{"compound": "double perovskite NaLa2RuO6", "method": "DFT-r2SCAN", "maximum altermagnetic spin splitting [eV]": 0.13, "mean altermagnetic band splitting [eV]": 0.019, "energy gain of the most stable altermagnetic configuration over the lowest non-altermagnetic one [meV per magnetic atom]": 0.0}
{"compound": "trigonal CsCoFeO4", "space_group": "P31c", "method": "r²SCAN+U", "density [g cm⁻³]": 4.05, "energy relative to the most stable decomposition products [meV/atom]": 42}
{"compound": "triclinic Mo2O5", "space_group": "P-1", "method": "r²SCAN+rVV10", "total magnetic moment per atom [Bohr magnetons per atom]": 0.0}
{"compound": "orthorhombic KBO2", "space_group": "Cmc21", "method": "DFT-HSE06", "total magnetic moment per atom [Bohr magnetons per atom]": 0.0}
{"compound": "triclinic WMoO6", "space_group": "P1", "method": "DFT-r2SCAN", "total magnetic moment per atom [Bohr magnetons per atom]": 0.0}
{"compound": "InBF4", "space_group": "I-42m", "method": "DFT-HSE06", "computed energy band gap [eV]": 5.3}
{"compound": "rhombohedral MoO3", "space_group": "R3c", "method": "DFT-r2SCAN", "formation energy from the elements [eV atom⁻¹]": -2.1, "experimental value": "MoO3 (orthorhombic, Pnma): formation enthalpy = -745 kJ/mol (298 K)"}
{"compound": "monoclinic Cd3V2O8", "space_group": "C2/m", "method": "DFT-HSE06", "computed energy band gap [eV]": 4.2}
{"compound": "rhombohedral Rb4CaCl6", "space_group": "R-3c", "method": "G₀W₀@r²SCAN (with r²SCAN's spin-orbit coupling added)", "computed lowest direct G₀W₀ quasiparticle gap including SOC [eV]": 8.26, "computed minimum direct gap minus fundamental gap from G0W0 with spin-orbit coupling [eV]": 0.00}
{"compound": "orthorhombic TiNb2Ni9", "space_group": "Pmmn", "method": "DFT-r2SCAN", "formation energy from the elements [eV atom⁻¹]": -0.3}
{"compound": "orthorhombic Pr2Co2SiC", "space_group": "Immm", "method": "DFT-r2SCAN", "density [g cm⁻³]": 6.73, "energy relative to the most stable decomposition products [meV/atom]": -2, "DOS at the Fermi level [per eV per atom]": 0.38}
{"compound": "orthorhombic BaAlO(BO3)", "space_group": "P212121", "method": "DFT-r2SCAN", "average volume per atom [Å^3/atom]": 15}
{"compound": "orthorhombic LiCa2Ga", "space_group": "Amm2", "method": "DFT-r2SCAN", "formation energy from the elements [eV atom⁻¹]": -0.2}
{"compound": "Ti2Ni2Sn", "space_group": "P42/mnm", "method": "DFT-r2SCAN", "formation energy from the elements [eV atom⁻¹]": -0.5}
{"compound": "HfTiNi6", "space_group": "P4/mmm", "method": "DFT-r2SCAN", "computed energy band gap [eV]": 0.0}
{"compound": "orthorhombic Zr2Ni3Rh3", "space_group": "Pmmm", "method": "DFT-r2SCAN", "max. atomic moment [μ_B]": 0.55, "magnetic polarization J [T]": 0.19, "abs(P(EF)) [%]": 44, "energy gain of the FM state over the most stable alternative spin configuration [meV per magnetic atom]": 50}
{"compound": "orthorhombic LaSI", "space_group": "Cmcm", "method": "DFT-PBE", "computed Eg (direct) [eV]": 2.84}
{"compound": "monoclinic FeO", "space_group": "C2/c", "system": "element: Fe", "method": "PBEsol+U+V", "average Hubbard interaction ⟨U⟩ by the linear-response (LR) method [eV]": 6.70, "metal–ligand Hubbard ⟨V⟩ (LR) [eV]": 0.80, "d-orbital contribution to the valence band maximum from PBEsol+U+V [%]": 35}
{"compound": "tetragonal ScPdAgSi2", "space_group": "I-4m2", "system": "no spin", "method": "DFT-r2SCAN", "density [g cm⁻³]": 6.30, "E_coh [eV atom⁻¹]": 4.61, "DOS at the Fermi level [per eV per atom]": 0.32}
{"compound": "triclinic Li2Fe5O8", "space_group": "P1", "method": "r²SCAN+U", "formation energy from the elements [eV atom⁻¹]": -1.7}
{"compound": "LaRhPb2", "space_group": "Cmcm", "method": "DFT-PBE", "formation energy from the elements [eV atom⁻¹]": -0.5}
{"compound": "BiFeO3", "space_group": "Cc", "method": "DFT-r2SCAN", "density [g cm⁻³]": 7.70, "energy relative to the most stable decomposition products [meV/atom]": 5, "E_coh [eV atom⁻¹]": 4.58, "experimental value": "BiFeO3 (R3c): density = 8.39 g/cm³ (polycrystal, X-ray)"}
{"compound": "tetragonal TbPd4Au3", "space_group": "I4/mmm", "method": "DFT-r2SCAN", "density [g cm⁻³]": 14.37, "energy relative to the most stable decomposition products [meV/atom]": 20, "DOS at the Fermi level [per eV per atom]": 0.35}
{"compound": "CaMnNi4", "space_group": "F-43m", "method": "DFT-r2SCAN", "total magnetic moment per atom [Bohr magnetons per atom]": 1.1}